Computed values

1. bismuth copper selenium oxide (BiCuOSe) [P4/nmm, tetragonal]: RPBE elastic stiffness coefficient c33 83.3 GPa, elastic stiffness coefficient c44 15.6 GPa, elastic stiffness coefficient c66 35.3 GPa
2. beryllium orthosilicate (Be2SiO4) [R-3, rhombohedral]: HSEsol elastic stiffness coefficient c33 411 GPa, elastic stiffness coefficient c44 90.8 GPa, elastic stiffness coefficient c66 97.2 GPa [experimental value: C33 = 391 GPa (phenacite, single crystal, 298 K), C44 = 91.4 GPa (phenacite, single crystal, 298 K)]
3. rocksalt lanthanum monosulphide [Fm-3m, cubic]: LAK elastic stiffness coefficient c33 180 GPa, elastic stiffness coefficient c44 23.2 GPa, elastic stiffness coefficient c66 23.2 GPa
4. rocksalt caesium fluoride: PBE0 elastic stiffness coefficient c33 40.8 GPa, elastic stiffness coefficient c44 8.1 GPa, elastic stiffness coefficient c66 8.1 GPa [experimental value: C44 = 7.03 GPa (NaCl structure, single crystal, 298 K, adiabatic, ultrasonic)]
5. double hexagonal close-packed lanthanum metal: r2SCAN0 elastic stiffness coefficient c33 45.2 GPa, elastic stiffness coefficient c44 10.1 GPa, elastic stiffness coefficient c66 11.9 GPa
6. chromium metal (Cr) [Im-3m, cubic]: revPBE+D3 elastic stiffness coefficient c33 496 GPa, elastic stiffness coefficient c44 114 GPa, elastic stiffness coefficient c66 114 GPa [experimental value: C44 = 99 GPa (bcc, 298 K)]
7. corundum-type titanium sesquioxide: revPBE elastic stiffness coefficient c33 293 GPa, elastic stiffness coefficient c44 90.0 GPa, elastic stiffness coefficient c66 85.8 GPa
8. YB6 [Pm-3m]: r2SCAN+rVV10 elastic stiffness coefficient c33 486 GPa, elastic stiffness coefficient c44 39.2 GPa, elastic stiffness coefficient c66 39.2 GPa